Simulation summary

r2SCAN+rVV10 gives an isolated slab with 6 metal-atom layers built from bulk P21/c Hf₀.₅Zr₀.₅O₂ in the (001) orientation (Hf and Zr in alternate planes, 2×1 cell, bare, doped with 1 La for Hf and 1 interstitial H per 53 Å² cell, dopants in the second cation layer at the face with the lower vacuum level before doping) (remark: not checked against measurements; includes a move of the H to the surface) a solution energy (taking up hexagonal La2O3 and H2O and giving off monoclinic HfO2) of 0.141 eV per La and a change on doping in the vacuum-level step (face with the higher vacuum level before doping minus face with the lower vacuum level before doping) of 0.29 eV. r2SCAN+rVV10 gives the band of the umbrella of CH3 bonded to Si (3 modes per cell) at the reacting site before the step O-SiMe3* + Sn(NMe2)4 → O-Sn(NMe2)3* + SiMe3(NMe2) (earlier: SiMe3(NMe2) binds at O-H and loses NMe2 as HNMe2) on SiO₂(101) (α-cristobalite, 4.9 single silanols/nm²) (1.6 nm² cell) (remark: such values missed their lab check in r2SCAN+rVV10) a harmonic wavenumber of the band's lowest mode of 1268 cm-1 and a harmonic wavenumber of the band's highest mode of 1279 cm-1. r2SCAN with HSE06 band edges predicts that Pd on Zn's site in Zn4SeS3 (P-43m) (an ordered alloy, in the growth that favours it most, with chemical potentials relative to the elements of -0.58 eV for Pd and -1.5 eV for Zn) (remark: not checked against measurements) has a formation energy with Fermi level at valence band top (charge +1) of 1.12 eV, a formation energy with Fermi level at valence band top (charge 0) of 1.76 eV, a formation energy with Fermi level at valence band top (charge -1) of 3.35 eV, a formation energy with Fermi level at valence band top (charge -2) of 5.94 eV and a formation energy with Fermi level in mid gap of 1.76 eV. r2SCAN predicts that an O atom (bonded to 3 In; 2.62 Å from the defect) at interstitial H (charge -1; as H on metal; nearest metals Zn at 1.6 Å, In at 2.6 Å, Zn at 2.7 Å, Ga at 3.1 Å and Zn at 3.1 Å) in amorphous mixed oxide of indium, gallium and zinc in the atomic proportions 5:1:6 (remark: such values missed their lab check; a learned potential made the glass; usually not the lowest form at this charge; includes a lasting rearrangement of the glass) has a quadrupole coupling C_Q of ¹⁷O of 5.10 MHz and a field-gradient asymmetry η of 0.27.